Relaxed structures from a DFT study of As on Si's site next to Si on C's site in SiC (P63mc)

They can include metastable forms and reference structures, such as a clean host or a free molecule. Learned potentials proposed many of the starting structures, and made any amorphous part.

A periodic cell (AsC79Si80, charge -1), relaxed in HSE06:
160
Lattice="-6.1455 10.6444 0 7.6819 -2.6611 -10.0561 -12.2911 -5.3222 0" pbc="T T T"
Si -9.198 -0.001 -10.052
Si 0.01 0.003 -10.054
Si 1.592 2.658 -10.053
Si -4.804 2.597 -9.96
Si -1.34 2.607 -9.953
As -3.074 5.837 -9.862
C -6.147 -5.32 -8.176
C -3.08 -5.324 -8.176
C -7.682 -2.668 -8.175
C -4.607 -2.653 -8.181
C -1.535 -2.659 -8.178
C 1.531 -2.674 -8.169
C 4.62 -2.673 -8.168
C -9.216 -0.004 -8.166
C -6.159 -0.005 -8.175
C -3.067 0.011 -8.176
C 0.009 -0.004 -8.166
C 3.072 -0.014 -8.177
C -10.76 2.656 -8.17
C -7.697 2.655 -8.17
C 1.55 2.654 -8.163
C -6.146 5.316 -8.179
C 0.002 5.314 -8.166
C -4.656 2.631 -8.098
C -1.487 2.634 -8.091
C -3.071 5.27 -7.891
Si -4.615 -6.214 -7.55
Si -6.144 -3.547 -7.555
Si -3.071 -3.545 -7.56
Si -4.61 -0.874 -7.562
Si 4.608 -0.901 -7.553
Si -7.685 4.432 -7.553
Si -0.001 -3.555 -7.546
Si -7.687 -0.897 -7.541
Si -1.533 -0.886 -7.546
Si 1.535 -0.905 -7.54
Si -9.229 1.771 -7.538
Si -6.18 1.756 -7.507
Si -3.072 1.779 -7.528
Si 0.031 1.752 -7.495
Si 3.077 1.76 -7.544
Si -4.63 4.413 -7.485
Si -1.516 4.413 -7.477
Si 1.541 4.429 -7.535
Si -3.072 7.095 -7.51
Si -0.001 7.09 -7.534
C -7.696 -6.216 -5.669
C -9.224 -3.559 -5.66
C -6.147 -3.544 -5.673
C -3.075 -3.543 -5.676
C -7.685 -0.892 -5.653
C -4.611 -0.859 -5.687
C -1.539 -0.886 -5.657
C -10.761 4.434 -5.663
C -7.681 4.429 -5.669
C -6.143 7.088 -5.657
C -10.749 -0.892 -5.642
C 1.53 -0.895 -5.648
C -12.293 1.771 -5.639
C -9.227 1.774 -5.645
C -6.169 1.771 -5.633
C -3.072 1.789 -5.645
C 0.014 1.76 -5.618
C -4.639 4.424 -5.606
C -1.505 4.427 -5.597
C -3.075 7.114 -5.614
Si -6.165 -5.327 -5.068
Si -4.61 -2.627 -5.085
Si -9.208 5.319 -5.07
Si -10.748 -2.666 -5.016
Si -7.69 -2.672 -5.046
Si -1.531 -2.669 -5.048
Si -12.278 0 -5.003
Si -9.216 -0.002 -5.023
Si -6.15 0.004 -5.035
Si -3.074 0.015 -5.043
Si -0.001 -0.011 -5.016
Si 3.065 -0.008 -5.034
Si -13.832 2.663 -5.018
Si -10.76 2.665 -5.025
Si -7.692 2.665 -5.021
Si -4.621 2.657 -5.013
Si -1.525 2.658 -5.007
Si -6.155 5.319 -5.015
Si -3.073 5.32 -5.037
Si -4.611 7.98 -5.016
C -7.699 -2.674 -3.177
C -4.61 -2.592 -3.228
C -6.149 0.02 -3.166
C -3.072 0.022 -3.171
C -12.318 5.318 -3.199
C -9.195 5.32 -3.201
C -7.67 7.97 -3.175
C -9.23 -5.327 -3.148
C -10.755 -2.659 -3.136
C -12.279 0.011 -3.124
C -9.215 0.004 -3.137
C -0.007 -0.008 -3.134
C -13.824 2.667 -3.135
C -10.752 2.675 -3.134
C -7.686 2.673 -3.14
C -4.609 2.661 -3.135
C -1.532 2.661 -3.13
C -6.144 5.323 -3.135
C -3.068 5.321 -3.141
C -4.614 7.982 -3.134
Si -10.755 6.252 -2.746
Si -6.181 -1.752 -2.561
Si -3.038 -1.749 -2.56
Si -10.764 -4.436 -2.511
Si -7.696 -4.436 -2.527
Si -12.29 -1.768 -2.509
Si -9.215 -1.773 -2.508
Si -13.825 0.889 -2.512
Si -10.747 0.9 -2.504
Si -7.678 0.895 -2.508
Si -4.608 0.885 -2.524
Si -1.539 0.888 -2.504
Si -15.368 3.546 -2.514
Si -6.142 3.55 -2.511
Si -3.071 3.548 -2.512
Si -12.293 3.563 -2.515
Si -9.214 3.569 -2.516
Si -7.675 6.212 -2.52
Si -4.601 6.207 -2.512
Si -6.152 8.865 -2.504
C -6.369 -1.668 -0.743
C -2.842 -1.663 -0.742
C -10.784 -4.428 -0.622
C -12.297 -1.752 -0.622
C -9.263 -1.763 -0.618
C -13.825 0.881 -0.622
C -10.749 0.914 -0.618
C -7.693 0.924 -0.621
C -4.606 0.884 -0.64
C -1.52 0.929 -0.619
C -15.359 3.549 -0.624
C -12.313 3.534 -0.619
C -6.133 3.548 -0.62
C -3.074 3.547 -0.622
C -9.195 3.553 -0.62
C -13.918 6.211 -0.63
C -7.588 6.212 -0.623
C -4.573 6.21 -0.62
Si -10.753 6.404 -0.56
C -6.101 8.873 -0.613
Si -10.78 -2.653 -0.003
Si -7.731 -2.653 -0.017
Si -13.822 -2.643 -0.004
Si -15.351 -0.008 -0.003
Si -12.282 0.015 -0.007
Si -9.218 0.013 -0.006
Si -6.164 0.021 -0.01
Si -3.049 0.025 -0.008
Si -0.013 0.003 -0.002
Si -13.84 2.646 -0.003
Si -4.605 2.648 -0.008
Si -10.748 2.688 0
Si -15.416 5.321 -0.002
Si -7.632 7.99 -0.008

A periodic cell (AsC79Si80, charge -1), relaxed in DD-r2SCAN (15.1% exact exchange):
160
Lattice="-6.1389 10.6328 0 7.6736 -2.6582 -10.0475 -12.2777 -5.3164 0" pbc="T T T"
Si -9.189 -0.001 -10.044
Si 0.01 0.001 -10.045
Si -4.797 2.595 -9.952
Si 1.589 2.655 -10.044
Si -1.341 2.604 -9.945
As -3.071 5.829 -9.853
C -6.141 -5.315 -8.169
C -3.076 -5.318 -8.169
C -7.674 -2.665 -8.168
C -4.603 -2.65 -8.175
C -1.534 -2.656 -8.171
C 1.528 -2.671 -8.161
C 4.615 -2.669 -8.16
C -9.207 -0.004 -8.159
C -6.152 -0.006 -8.168
C -3.064 0.011 -8.169
C 0.009 -0.004 -8.159
C 3.068 -0.014 -8.17
C -10.748 2.653 -8.164
C -7.69 2.652 -8.163
C 1.548 2.65 -8.156
C -6.139 5.31 -8.172
C 0.001 5.308 -8.159
C -4.651 2.628 -8.091
C -1.486 2.631 -8.084
C -3.068 5.261 -7.884
Si -3.068 -3.542 -7.553
Si -4.605 -0.873 -7.554
Si -4.61 -6.207 -7.544
Si -0.001 -3.552 -7.539
Si -6.138 -3.543 -7.549
Si -7.679 -0.896 -7.535
Si -1.531 -0.885 -7.54
Si 1.533 -0.904 -7.534
Si 4.603 -0.9 -7.546
Si 0.03 1.75 -7.489
Si -9.219 1.769 -7.532
Si -6.173 1.755 -7.5
Si -3.068 1.776 -7.521
Si 3.074 1.758 -7.538
Si -7.676 4.427 -7.546
Si -4.624 4.407 -7.477
Si -1.515 4.407 -7.47
Si 1.539 4.424 -7.529
Si -3.069 7.085 -7.509
Si -0.001 7.082 -7.528
C -7.687 -6.209 -5.663
C -9.214 -3.555 -5.655
C -6.141 -3.54 -5.668
C -3.071 -3.54 -5.671
C -4.606 -0.858 -5.682
C -1.537 -0.886 -5.652
C -10.749 4.429 -5.658
C -7.673 4.424 -5.664
C -6.136 7.08 -5.652
C -10.738 -0.891 -5.637
C -7.677 -0.891 -5.649
C 1.528 -0.894 -5.643
C -12.28 1.769 -5.634
C -9.217 1.771 -5.64
C -6.162 1.769 -5.628
C -3.069 1.786 -5.639
C 0.014 1.758 -5.614
C -4.633 4.419 -5.6
C -1.504 4.421 -5.592
C -3.071 7.105 -5.611
Si -6.158 -5.321 -5.063
Si -4.605 -2.625 -5.079
Si -9.198 5.313 -5.065
Si -10.737 -2.663 -5.012
Si -7.682 -2.669 -5.042
Si -1.529 -2.666 -5.044
Si -12.265 -0.001 -4.999
Si -9.207 -0.002 -5.019
Si -6.144 0.005 -5.03
Si -3.071 0.014 -5.038
Si -0.001 -0.011 -5.012
Si 3.062 -0.008 -5.029
Si -10.748 2.662 -5.02
Si -7.684 2.662 -5.017
Si -4.616 2.655 -5.009
Si -1.524 2.655 -5.002
Si -6.147 5.313 -5.011
Si -3.069 5.314 -5.031
Si -4.605 7.97 -5.013
Si -1.54 7.976 -5.015
C -7.692 -2.671 -3.174
C -4.605 -2.591 -3.225
C -6.142 0.02 -3.164
C -3.068 0.021 -3.168
C -12.305 5.312 -3.196
C -9.185 5.314 -3.198
C -7.661 7.962 -3.173
C -9.22 -5.321 -3.146
C -10.744 -2.657 -3.134
C -12.266 0.011 -3.122
C -9.205 0.004 -3.135
C -0.007 -0.008 -3.132
C -13.81 2.664 -3.133
C -10.741 2.672 -3.132
C -7.677 2.67 -3.138
C -4.604 2.658 -3.133
C -1.531 2.659 -3.128
C -6.137 5.317 -3.133
C -3.064 5.316 -3.138
C -4.608 7.972 -3.132
Si -10.743 6.244 -2.74
Si -6.175 -1.749 -2.559
Si -3.034 -1.748 -2.557
Si -10.753 -4.432 -2.509
Si -7.688 -4.431 -2.525
Si -12.277 -1.766 -2.506
Si -9.207 -1.771 -2.507
Si -13.81 0.888 -2.51
Si -10.736 0.899 -2.502
Si -7.67 0.895 -2.506
Si -4.603 0.884 -2.521
Si -1.537 0.888 -2.502
Si -15.351 3.542 -2.511
Si -6.135 3.546 -2.509
Si -3.068 3.544 -2.509
Si -12.28 3.558 -2.513
Si -9.204 3.565 -2.514
Si -7.666 6.205 -2.518
Si -4.596 6.2 -2.51
Si -6.143 8.855 -2.503
C -6.363 -1.668 -0.744
C -2.839 -1.663 -0.742
C -10.772 -4.423 -0.622
C -12.284 -1.751 -0.622
C -9.254 -1.761 -0.619
C -13.81 0.88 -0.622
C -10.738 0.912 -0.618
C -7.684 0.922 -0.621
C -4.601 0.884 -0.64
C -1.52 0.927 -0.618
C -15.343 3.544 -0.623
C -12.3 3.53 -0.618
C -9.185 3.548 -0.619
C -6.127 3.544 -0.619
C -3.07 3.543 -0.621
C -13.903 6.204 -0.63
C -7.58 6.205 -0.623
C -4.569 6.203 -0.62
Si -10.742 6.396 -0.559
C -6.095 8.863 -0.613
Si -10.768 -2.65 -0.003
Si -13.807 -2.642 -0.004
Si -7.723 -2.65 -0.018
Si -15.335 -0.008 -0.002
Si -12.269 0.014 -0.007
Si -9.208 0.013 -0.006
Si -6.155 0.017 -0.009
Si -3.048 0.022 -0.007
Si -0.013 0.003 -0.002
Si -13.825 2.643 -0.003
Si -4.6 2.645 -0.008
Si -10.737 2.685 0.001
Si -15.399 5.315 -0.002
Si -7.624 7.981 -0.009

A periodic cell (AsC79Si80, charge -1), relaxed in r2SCAN:
160
Lattice="-6.1557 10.662 0 7.6947 -2.6655 -10.0772 -12.3115 -5.331 0" pbc="T T T"
Si -9.214 -0.001 -10.073
Si 0.01 0.002 -10.075
Si 1.594 2.663 -10.074
Si -4.811 2.601 -9.981
Si -1.343 2.61 -9.974
As -3.079 5.831 -9.886
C -6.157 -5.329 -8.194
C -3.085 -5.333 -8.193
C -7.695 -2.673 -8.192
C -4.615 -2.658 -8.199
C -1.538 -2.664 -8.195
C 1.534 -2.679 -8.187
C 4.626 -2.677 -8.186
C -9.232 -0.004 -8.183
C -6.169 -0.006 -8.192
C -3.073 0.011 -8.193
C 0.009 -0.004 -8.183
C 3.077 -0.014 -8.194
C -10.778 2.661 -8.188
C -7.71 2.659 -8.188
C 1.552 2.658 -8.18
C -6.156 5.325 -8.196
C 0 5.323 -8.184
C -4.664 2.636 -8.115
C -1.49 2.638 -8.109
C -3.077 5.279 -7.906
Si -4.623 -6.224 -7.566
Si -6.155 -3.553 -7.571
Si -3.077 -3.551 -7.576
Si -0.001 -3.561 -7.561
Si -7.701 -0.898 -7.556
Si -4.618 -0.876 -7.576
Si -1.535 -0.888 -7.561
Si 1.537 -0.907 -7.556
Si 4.616 -0.902 -7.569
Si -9.244 1.774 -7.554
Si 3.082 1.763 -7.56
Si -7.698 4.44 -7.568
Si 1.543 4.437 -7.551
Si -0.002 7.102 -7.55
Si -6.19 1.759 -7.523
Si -3.077 1.781 -7.543
Si 0.03 1.755 -7.512
Si -4.638 4.419 -7.499
Si -1.519 4.419 -7.492
Si -3.078 7.106 -7.525
C -7.709 -6.227 -5.68
C -9.24 -3.565 -5.671
C -6.158 -3.55 -5.685
C -3.08 -3.55 -5.688
C -10.768 -0.893 -5.654
C -7.699 -0.894 -5.665
C -4.619 -0.861 -5.698
C -1.542 -0.888 -5.668
C 1.532 -0.897 -5.66
C -12.315 1.773 -5.651
C -9.243 1.776 -5.657
C -3.078 1.791 -5.656
C -10.779 4.441 -5.675
C -7.694 4.436 -5.681
C -6.153 7.099 -5.669
C -6.179 1.773 -5.645
C 0.013 1.763 -5.631
C -4.647 4.43 -5.617
C -1.51 4.434 -5.609
C -3.081 7.124 -5.626
Si -6.176 -5.336 -5.078
Si -7.703 -2.677 -5.056
Si -1.534 -2.675 -5.058
Si -4.618 -2.633 -5.094
Si -3.08 0.014 -5.052
Si -9.223 5.327 -5.08
Si -10.767 -2.67 -5.027
Si -12.299 -0.001 -5.014
Si -9.233 -0.002 -5.034
Si -6.161 0.004 -5.044
Si -0.001 -0.011 -5.027
Si 3.069 -0.008 -5.044
Si -13.856 2.667 -5.028
Si -10.778 2.669 -5.035
Si -7.705 2.669 -5.032
Si -4.629 2.661 -5.023
Si -1.528 2.662 -5.016
Si -6.165 5.327 -5.025
Si -3.079 5.328 -5.044
Si -4.619 7.993 -5.026
C -9.246 -5.336 -3.155
C -7.712 -2.678 -3.183
C -4.618 -2.597 -3.233
C -6.159 0.02 -3.173
C -3.077 0.022 -3.178
C -12.339 5.326 -3.206
C -9.21 5.329 -3.208
C -7.682 7.983 -3.181
C -10.774 -2.663 -3.143
C -12.3 0.011 -3.132
C -9.231 0.005 -3.144
C -0.007 -0.007 -3.142
C -13.848 2.671 -3.142
C -10.771 2.679 -3.142
C -7.698 2.677 -3.147
C -4.617 2.666 -3.142
C -1.535 2.666 -3.138
C -6.154 5.332 -3.142
C -3.073 5.33 -3.147
C -4.621 7.994 -3.141
Si -10.772 6.261 -2.75
Si -6.193 -1.754 -2.567
Si -3.042 -1.752 -2.564
Si -10.782 -4.443 -2.517
Si -7.709 -4.444 -2.533
Si -12.311 -1.77 -2.514
Si -9.231 -1.776 -2.514
Si -13.848 0.89 -2.517
Si -10.765 0.901 -2.509
Si -7.691 0.897 -2.514
Si -4.616 0.886 -2.529
Si -1.54 0.891 -2.51
Si -15.393 3.552 -2.519
Si -12.314 3.568 -2.52
Si -9.229 3.575 -2.522
Si -6.152 3.556 -2.516
Si -3.076 3.553 -2.516
Si -7.687 6.221 -2.527
Si -4.609 6.218 -2.517
Si -6.161 8.88 -2.51
C -6.38 -1.67 -0.745
C -2.845 -1.664 -0.744
C -10.801 -4.435 -0.624
C -12.317 -1.755 -0.624
C -9.278 -1.766 -0.62
C -13.848 0.882 -0.623
C -10.767 0.915 -0.62
C -7.706 0.925 -0.623
C -4.613 0.885 -0.641
C -1.521 0.931 -0.621
C -12.334 3.539 -0.62
C -15.384 3.555 -0.625
C -9.21 3.557 -0.622
C -6.143 3.554 -0.621
C -3.078 3.552 -0.623
C -13.94 6.222 -0.632
C -7.601 6.223 -0.625
C -4.581 6.221 -0.621
Si -10.771 6.403 -0.565
C -6.112 8.888 -0.615
Si -10.797 -2.657 -0.002
Si -7.744 -2.657 -0.017
Si -13.844 -2.648 -0.004
Si -15.377 -0.008 -0.002
Si -12.302 0.015 -0.007
Si -9.234 0.014 -0.005
Si -6.175 0.021 -0.01
Si -3.052 0.026 -0.009
Si -0.011 0.004 -0.001
Si -13.863 2.65 -0.002
Si -10.766 2.692 0.001
Si -4.612 2.652 -0.007
Si -15.44 5.33 -0.002
Si -7.643 8.003 -0.008
